P substituting for Si at the Σ3 (112)[1-10] symmetric tilt grain boundary in fluorite CoSi2, substituting for Si 3.3 Å from the boundary plane, one solute atom per 1.04 nm²
functional: r2SCAN meta-GGA
remark: not checked against measurements
E_seg relative to a substitutional site in bulk CoSi2 (negative if bound): 0.05 eV

Cl (Si site) at the Si-term. CoSi2(111)/Si-term. 3C-SiC(111) coincidence interface, one impurity atom per 1.10 nm², near-coincidence match of 9:13 surface cells, in-plane rotation 13.9°, misfit accommodated by straining SiC 1.5% and 1.5%
functional: r2SCAN meta-GGA
remark: not checked against measurements; an idealized interface, with no sites tried inside the SiC
energy change on moving the solute from a substitutional site in bulk CoSi2 to the most stable segregation site: -1.65 eV